DFT results

Formula; Symmetry; Functional; Result
CaBi2O5; C2/c; r2SCAN meta-GGA; "⟨q_Bader⟩(Ca) 1.61 e; ⟨q_Bader⟩(Bi) 2.23 e; ⟨q_Bader⟩(O) -1.22 e"
Fe2P2O7; #12; r2SCAN+U; "⟨q_Bader⟩(Fe) 1.52 e; ⟨q_Bader⟩(P) 3.91 e; ⟨q_Bader⟩(O) -1.55 e"
K2GeTe3; #2; r2SCAN+rVV10; "⟨q_Bader⟩(K) 0.80 e; ⟨q_Bader⟩(Ge) 0.45 e; ⟨q_Bader⟩(Te) -0.69 e"
Ag2HfTe3; P21/m; r2SCAN+rVV10; "⟨q_Bader⟩(Ag) 0.00 e; ⟨q_Bader⟩(Hf) 1.76 e; ⟨q_Bader⟩(Te) -0.59 e"
Mn2MgCsI8; #148; r2SCAN+U+rVV10; "⟨q_Bader⟩(Cs) 0.85 e; ⟨q_Bader⟩(Mg) 1.68 e; ⟨q_Bader⟩(Mn) 1.16 e; ⟨q_Bader⟩(I) -0.61 e"
Ga2CuMg3Gd3; #189; r2SCAN meta-GGA; "⟨q_Bader⟩(Gd) 1.30 e; ⟨q_Bader⟩(Mg) 1.29 e; ⟨q_Bader⟩(Cu) -2.98 e; ⟨q_Bader⟩(Ga) -2.40 e"
CuPt6Ni; #123; r2SCAN meta-GGA; "⟨q_Bader⟩(Ni) 0.58 e; ⟨q_Bader⟩(Pt) -0.18 e; ⟨q_Bader⟩(Cu) 0.49 e"
YScGa; P-62m; r2SCAN meta-GGA; "⟨q_Bader⟩(Y) 1.42 e; ⟨q_Bader⟩(Sc) 1.20 e; ⟨q_Bader⟩(Ga) -2.62 e"
Y3Sb2As; I4/mmm; r2SCAN+rVV10; "⟨q_Bader⟩(Y) 1.76 e; ⟨q_Bader⟩(Sb) -1.72 e; ⟨q_Bader⟩(As) -1.86 e"
Y2CaSe3; #71; r2SCAN meta-GGA; "⟨q_Bader⟩(Ca) 1.41 e; ⟨q_Bader⟩(Y) 1.72 e; ⟨q_Bader⟩(Se) -1.62 e"
Sn2Pd8Sb; #12; r2SCAN meta-GGA; "⟨q_Bader⟩(Pd) -0.28 e; ⟨q_Bader⟩(Sn) 0.82 e; ⟨q_Bader⟩(Sb) 0.60 e"
Ni2TlSe2; #139; r2SCAN meta-GGA; "⟨q_Bader⟩(Tl) 0.55 e; ⟨q_Bader⟩(Ni) 0.36 e; ⟨q_Bader⟩(Se) -0.64 e"
Ir4NiLa2Ge3; #115; r2SCAN meta-GGA; "⟨q_Bader⟩(La) 1.64 e; ⟨q_Bader⟩(Ni) 0.07 e; ⟨q_Bader⟩(Ir) -1.04 e; ⟨q_Bader⟩(Ge) 0.27 e"
Zn3AgZr12; #123; r2SCAN meta-GGA; "⟨q_Bader⟩(Zr) 0.49 e; ⟨q_Bader⟩(Ag) -1.69 e; ⟨q_Bader⟩(Zn) -1.39 e"
CaEuAu2Bi2; P3m1; r2SCAN+rVV10; "⟨q_Bader⟩(Ca) 1.42 e; ⟨q_Bader⟩(Eu) 1.33 e; ⟨q_Bader⟩(Au) -0.95 e; ⟨q_Bader⟩(Bi) -0.42 e"
NpCeS4; #123; r2SCAN meta-GGA; "⟨q_Bader⟩(Ce) 1.99 e; ⟨q_Bader⟩(Np) 2.08 e; ⟨q_Bader⟩(S) -1.02 e"
GaPdSr2; #160; r2SCAN+rVV10; "⟨q_Bader⟩(Sr) 1.01 e; ⟨q_Bader⟩(Pd) -1.40 e; ⟨q_Bader⟩(Ga) -0.63 e"
Au6Cu5Ti; #71; r2SCAN meta-GGA; "⟨q_Bader⟩(Ti) 1.61 e; ⟨q_Bader⟩(Cu) 0.34 e; ⟨q_Bader⟩(Au) -0.55 e"
C4H16Cl6N2Ti; Pnnm; r2SCAN+rVV10; "⟨q_Bader⟩(N) -1.10 e; ⟨q_Bader⟩(H) 0.17 e; ⟨q_Bader⟩(Ti) 2.12 e; ⟨q_Bader⟩(C) 0.27 e; ⟨q_Bader⟩(Cl) -0.63 e"
CuNiSr2Sb2; #187; r2SCAN+rVV10; "⟨q_Bader⟩(Sr) 1.41 e; ⟨q_Bader⟩(Ni) -0.48 e; ⟨q_Bader⟩(Cu) -0.30 e; ⟨q_Bader⟩(Sb) -1.02 e"
Ni3CaGe2; #191; r2SCAN meta-GGA; "⟨q_Bader⟩(Ca) 1.40 e; ⟨q_Bader⟩(Ni) -0.34 e; ⟨q_Bader⟩(Ge) -0.19 e"
Na3MgPu2S6; C2/m; r2SCAN meta-GGA; "⟨q_Bader⟩(Na) 0.86 e; ⟨q_Bader⟩(Mg) 1.71 e; ⟨q_Bader⟩(Pu) 1.92 e; ⟨q_Bader⟩(S) -1.36 e"
K2UP2O8; #147; r2SCAN+U; "⟨q_Bader⟩(K) 0.89 e; ⟨q_Bader⟩(U) 2.79 e; ⟨q_Bader⟩(P) 3.87 e; ⟨q_Bader⟩(O) -1.54 e"
In3SeS3; #217; r2SCAN meta-GGA; "⟨q_Bader⟩(In) 1.25 e; ⟨q_Bader⟩(Se) -0.68 e; ⟨q_Bader⟩(S) -1.03 e"